First-principles data

* amorphous SiO$_{2}$ surface bearing 4.1 OH groups per nm², iodoethane adsorbed, surface cell area 1.45 nm²: transition-state theory on rev-vdW-DF2//r2SCAN+rVV10 (remark: not checked against measurements; one patch of a glass that a learned potential made; the slab has a lower form) E$_{a}$(molecular desorption, 250 °C) in the Arrhenius rate law 0.61 eV, log10(k$_{des}$/s⁻¹) for molecular desorption at 150 °C 8.9, log10(k$_{des}$/s⁻¹) for molecular desorption at 250 °C 10.3, log10(k$_{des}$/s⁻¹) for molecular desorption at 350 °C 11.3, log10(k$_{des}$/s⁻¹) for molecular desorption at 450 °C 11.9
* clean Ru(0001) surface, RuO4 adsorbed on a full inhibitor layer of hexanethiol (bound by HexSH → C6H13S* + ½ H2; 5.7 per nm²), less one molecule per cell,, surface cell area 1.57 nm²: transition-state theory on optB88-vdW//r2SCAN+rVV10 (remark: not checked against measurements; with estimated vibrations) E$_{a}$(molecular desorption, 250 °C) in the Arrhenius rate law 3.72 eV, log10(k$_{des}$/s⁻¹) for molecular desorption at 150 °C -26.6, log10(k$_{des}$/s⁻¹) for molecular desorption at 250 °C -18.1, log10(k$_{des}$/s⁻¹) for molecular desorption at 350 °C -12.4
* amorphous Al$_{2}$O$_{3}$ surface bearing 7.2 OH groups per nm², isopropoxodimethylaluminium adsorbed on a full inhibitor layer of acetylacetone (enol) (bound by Hacac + OH* → C5H7O2* + H2O; 3.6 per nm²), surface cell area 1.11 nm²: transition-state theory on ωB97M-V//r2SCAN+rVV10 (remark: not checked against measurements; one patch of a glass that a learned potential made; the slab has a lower form; with estimated vibrations) E$_{a}$(molecular desorption, 250 °C) in the Arrhenius rate law 1.62 eV, log10(k$_{des}$/s⁻¹) for molecular desorption at 150 °C 2.2, log10(k$_{des}$/s⁻¹) for molecular desorption at 250 °C 5.9, log10(k$_{des}$/s⁻¹) for molecular desorption at 350 °C 8.4
* clean W(110) surface, H2 adsorbed on a full inhibitor layer of butanethiol (bound by BuSH → C4H9* + S* + ½ H2; 2.7 per nm²), surface cell area 1.48 nm²: transition-state theory on optB88-vdW//r2SCAN+rVV10 (remark: r2SCAN+rVV10 missed its lab check on layers' densities and losses) E$_{a}$(molecular desorption, 250 °C) in the Arrhenius rate law 0.02 eV, log10(k$_{des}$/s⁻¹) for molecular desorption at 150 °C 11.9, log10(k$_{des}$/s⁻¹) for molecular desorption at 250 °C 11.9, log10(k$_{des}$/s⁻¹) for molecular desorption at 350 °C 12.0, log10(k$_{des}$/s⁻¹) for molecular desorption at 450 °C 12.0
* β-Si$_{3}$N$_{4}$(0001) with 6.0 × 10¹⁴ cm⁻² OH and 6.0 × 10¹⁴ cm⁻² NH, methoxo(methyl)bis(methylcyclopentadienyl)hafnium adsorbed, surface cell area 1.50 nm²: transition-state theory on HSE06-D3(BJ)//r2SCAN+rVV10 (remark: not checked against measurements; the slab has a lower form) E$_{a}$(molecular desorption, 250 °C) in the Arrhenius rate law 1.08 eV, log10(k$_{des}$/s⁻¹) for molecular desorption at 150 °C 6.8, log10(k$_{des}$/s⁻¹) for molecular desorption at 250 °C 9.3, log10(k$_{des}$/s⁻¹) for molecular desorption at 350 °C 10.9, log10(k$_{des}$/s⁻¹) for molecular desorption at 450 °C 12.1
* amorphous HfO$_{2}$ surface bearing 6.7 OH groups per nm², (ethylcyclopentadienyl)(pyrrolyl)ruthenium adsorbed, surface cell area 1.19 nm²: transition-state theory on optB88-vdW//r2SCAN+rVV10 (remark: not checked against measurements; one patch of a glass that a learned potential made) E$_{a}$(molecular desorption, 250 °C) in the Arrhenius rate law 1.84 eV, log10(k$_{des}$/s⁻¹) for molecular desorption at 150 °C -3.3, log10(k$_{des}$/s⁻¹) for molecular desorption at 250 °C 0.9, log10(k$_{des}$/s⁻¹) for molecular desorption at 350 °C 3.8, log10(k$_{des}$/s⁻¹) for molecular desorption at 450 °C 5.8
* F-covered TiN(111) with all sites of the next N plane occupied by F, HfCl4 adsorbed, surface cell area 0.93 nm²: transition-state theory on r2SCAN+rVV10 (remark: not checked against measurements) E$_{a}$(molecular desorption, 250 °C) in the Arrhenius rate law 0.32 eV, log10 of the desorption prefactor of the molecularly adsorbed species in s⁻¹ at 250 °C 16.1, log10(k$_{des}$/s⁻¹) for molecular desorption at 150 °C 12.3, log10(k$_{des}$/s⁻¹) for molecular desorption at 250 °C 13.0
* bare Mo(110), tetrakis(dimethylamido)molybdenum adsorbed, 1.12 nm² cell: transition-state theory on optB88-vdW//r2SCAN+rVV10 (remark: not checked against measurements; the adsorbed molecule has a nearly broken bond) E$_{a}$(molecular desorption, 250 °C) in the Arrhenius rate law 3.84 eV, log10(k$_{des}$/s⁻¹) for molecular desorption at 150 °C -23.6, log10(k$_{des}$/s⁻¹) for molecular desorption at 250 °C -14.8, log10(k$_{des}$/s⁻¹) for molecular desorption at 350 °C -8.9, log10(k$_{des}$/s⁻¹) for molecular desorption at 450 °C -4.6